We ran MACE-MPA-0 (machine-learned potential) on Ba$_{2}$Au$_{2}$Sn in Immm (+3% equibiaxial strain in (100), other strain components zero) and found that its elastic strain energy is 13.39 meV/atom and its half-trace of the in-plane stress tensor (compression negative) is 2.084 GPa.

When dimagnesium silicate (Mg$_{2}$SiO$_{4}$) in P$\bar{3}$m1 (under biaxial strain of +1% in the (0001) plane) is calculated with PET-OMAD-S (machine-learned potential), the elastic strain energy is 1.493 meV/atom and the half-trace of the in-plane stress tensor (compression negative) is 2.236 GPa.

We ran non-SCC DFTB (tight binding) on silicon dioxide (SiO$_{2}$) in C2 (under biaxial strain of -1.6% in the (010) plane) and found that its elastic strain energy is 2.166 meV/atom and its half-trace of the in-plane stress tensor (compression negative) is -1.508 GPa.

When Mg$_{2}$PbSiSb$_{4}$ in I$\bar{4}$ (under biaxial strain of +1.6% in the (001) plane) is calculated with r²SCAN, the elastic strain energy is 2.599 meV/atom and the half-trace of the in-plane stress tensor (compression negative) is 0.771 GPa.

When LiNbO3-type magnesium metatitanate (uniaxially strained by +2% along [11$\bar{2}$0]) is calculated with rigid-ion Morse (force field), the elastic strain energy is 3.428 meV/atom and the uniaxial stress (tension positive) is 5.372 GPa.

We ran optB88-vdW on germanium(IV) sulfide (GeS$_{2}$) in P3$_{1}$21 (under biaxial strain of -0.75% in the (0001) plane) and found that its elastic strain energy is 0.574 meV/atom and its half-trace of the in-plane stress tensor (compression negative) is -0.531 GPa.

We ran GGA-PBEsol on MgZn$_{2}$Se$_{3}$ in I$\bar{4}$m2 (under biaxial strain of -1% in the (001) plane) and found that its elastic strain energy is 1.070 meV/atom and its half-trace of the in-plane stress tensor (compression negative) is -0.680 GPa.

When MgZnTe2 in Pmc21 (+2.4% biaxial strain in the (100) plane) is calculated with vdW-DF-C09, the elastic strain energy is 7.905 meV/atom and the half-trace of the in-plane stress tensor (compression negative) is 1.661 GPa.

When Cs$_{2}$CaCd$_{2}$Se$_{4}$ in C2/m (under biaxial strain of -1% in the (010) plane) is calculated with GGA-PBEsol, the elastic strain energy is 0.923 meV/atom and the half-trace of the in-plane stress tensor (compression negative) is -0.481 GPa.

We ran PET-OMat-S (machine-learned potential) on Ta$_{2}$Se$_{3}$ in P2$_{1}$/m (under biaxial strain of -1% in the (010) plane) and found that its elastic strain energy is 1.859 meV/atom and its half-trace of the in-plane stress tensor (compression negative) is -1.507 GPa.

We ran PET-OMAD-S (machine-learned potential) on zinc-blende Si$_{0.5}$Ge$_{0.5}$ (under biaxial strain of +2.4% in the (111) plane) and found that its elastic strain energy is 12.90 meV/atom and its half-trace of the in-plane stress tensor (compression negative) is 3.888 GPa.

When Al$_{2}$SnSe in I$\bar{4}$2d (under biaxial strain of +1% in the (110) plane) is calculated with TM, the elastic strain energy is 1.391 meV/atom and the half-trace of the in-plane stress tensor (compression negative) is 1.038 GPa.

We ran DFT-LDA on aluminium nitride (AlN) in Fm$\bar{3}$m (uniaxially strained by -0.8% along [111]) and found that its elastic strain energy is 1.284 meV/atom and its uniaxial stress (tension positive) is -5.636 GPa.

When WMo$_{3}$S$_{6}$Te$_{2}$ in P3m1 (+2.4% equibiaxial strain in (0001), other strain components zero) is calculated with r2SCAN+rVV10, the elastic strain energy is 17.36 meV/atom and the half-trace of the in-plane stress tensor (compression negative) is 5.568 GPa.

When La$_{3}$AuS$_{6}$ in P$\bar{1}$ (under biaxial strain of -1.2% in the (001) plane) is calculated with r2SCAN+SOC, the elastic strain energy is 2.408 meV/atom and the half-trace of the in-plane stress tensor (compression negative) is -1.247 GPa.

When MgCdZn2S4 in Cm (+2.4% biaxial strain in the (001) plane) is calculated with GGA-PBEsol, the elastic strain energy is 6.337 meV/atom and the half-trace of the in-plane stress tensor (compression negative) is 1.960 GPa.

When SrCu2Te2 in I4/mmm (+1.2% uniaxial strain along [100]) is calculated with BLYP, the elastic strain energy is 0.867 meV/atom and the uniaxial stress (tension positive) is 0.858 GPa.

We ran DFT-LDA on Ba$_{2}$SrAs$_{2}$ in P$\bar{3}$m1 (under biaxial strain of -1.5% in the (0001) plane) and found that its elastic strain energy is 3.417 meV/atom and its half-trace of the in-plane stress tensor (compression negative) is -1.008 GPa.

When BaPbBO$_{3}$Br in P3 (under biaxial strain of -2.4% in the (0001) plane) is calculated with r²SCAN, the elastic strain energy is 6.814 meV/atom and the half-trace of the in-plane stress tensor (compression negative) is -1.971 GPa.

When AuInS2 in R-3m (+2% uniaxial strain along [0001]) is calculated with PET-MAD-S 1.6+D3(BJ) (machine-learned potential), the elastic strain energy is 5.897 meV/atom and the uniaxial stress (tension positive) is 4.083 GPa.

When hcp Au in P63/mmc (-0.5% uniaxial strain along [11-20]) is calculated with EAM (force field), the elastic strain energy is 0.123 meV/atom and the uniaxial stress (tension positive) is -0.459 GPa.

We ran DFT-LDA on CdZnSSe in P3m1 (-1.6% biaxial strain in the (0001) plane) and found that its elastic strain energy is 4.699 meV/atom and its half-trace of the in-plane stress tensor (compression negative) is -1.990 GPa.

When ScInAl$_{2}$N$_{4}$ in P2/m (under biaxial strain of +2% in the (001) plane) is calculated with GGA-PBEsol, the elastic strain energy is 12.34 meV/atom and the half-trace of the in-plane stress tensor (compression negative) is 9.759 GPa.

When C40 vanadium disilicide (uniaxially strained by +1.2% along [11$\bar{2}$0]) is calculated with CHGNet 0.3.0 (machine-learned potential), the elastic strain energy is 0.659 meV/atom and the uniaxial stress (tension positive) is 1.515 GPa.